Compound	System	Method	Remark	Result
clean TiN(100) surface	bis(ethylcyclopentadienyl)ruthenium adsorbed on a full inhibitor layer of 1-octanethiol (bound by OctSH → C8H17S* + ½ H2; 5.6 per nm²), less one molecule per cell,, A = 1.78 nm², P = 10 Pa	transition-state theory on rev-vdW-DF2//r2SCAN+rVV10	not checked against measurements; the reference layer relaxed to a lower form; with estimated vibrations	log10 θ_eq of the intact molecule at 250 °C, neglecting reactions -10.2
bare Cu(111)	dicobalt hexacarbonyl tert-butylacetylene adsorbed on a full inhibitor layer of aniline (bound by aniline → C6H6N* + ½ H2; 5.4 per nm²), 1.48 nm² cell, gas at 10 Pa	transition-state theory on r2SCAN+rVV10	not checked against measurements; with estimated vibrations	log10 θ_eq of the intact molecule at 250 °C, neglecting reactions -9.5
aminated m-HfO2(001) (3.8 μ-NH2 and 3.8 μ-OH per nm²)	MoO2Cl2 adsorbed on a full inhibitor layer of aniline (bound by aniline + NH2* → C6H6N* + NH3; 3.8 per nm²), A = 1.06 nm², P = 10 Pa	transition-state theory on r2SCAN+rVV10	not checked against measurements; the slab has a lower form; with estimated vibrations	log10 θ_eq of the intact molecule at 400 °C, neglecting reactions -8.8
bare Ru(0001)	tetrakis(dimethylamido)hafnium adsorbed on a full inhibitor layer of phenol (bound by phenol → C6H5O* + ½ H2; 2.5 per nm²), 1.57 nm² cell, gas at 10 Pa	transition-state theory on r2SCAN+rVV10	not checked against measurements; with estimated vibrations	log10 θ_eq of the intact molecule at 250 °C, neglecting reactions -7.1
amorphous SiO2 surface bearing 4.1 OH groups per nm²	H2O adsorbed on a full inhibitor layer of trimethoxy(phenyl)silane (bound by SiPh(OMe)3 + H* → SiC8H11O2* + CH4O; 2.1 per nm²), A = 1.45 nm², P = 10 Pa	transition-state theory on optB88-vdW//r2SCAN+rVV10	r2SCAN+rVV10 missed its lab check on layers' densities and losses; one patch of a glass that a learned potential made; the slab has a lower form	log10 θ_eq of the intact molecule at 250 °C, neglecting reactions -5.6
bare W(110) slab	MoCl5 adsorbed on a full inhibitor layer of aniline (bound by aniline → C6H6N* + ½ H2; 2.7 per nm²), A = 1.48 nm², P = 10 Pa	transition-state theory on optB88-vdW//r2SCAN+rVV10	not checked against measurements; the inhibitors move aside, over an unknown barrier; with estimated vibrations	log10 θ_eq of the intact molecule at 400 °C, neglecting reactions 0.0
amorphous Si3N4 with 4.3×10¹⁴ cm⁻² NH2 and 4.3×10¹⁴ cm⁻² NH	Mo(CO)6 adsorbed on a full inhibitor layer of octylphosphonic acid (bound by OctPO3H2 + NH2* → PC8H18O3* + NH3; 4.3 per nm²), A = 1.16 nm², P = 10 Pa	transition-state theory on optB88-vdW//r2SCAN+rVV10	not checked against measurements; one patch of a glass that a learned potential made; the slab has a lower form; with estimated vibrations	log10 θ_eq of the intact molecule at 250 °C, neglecting reactions -7.3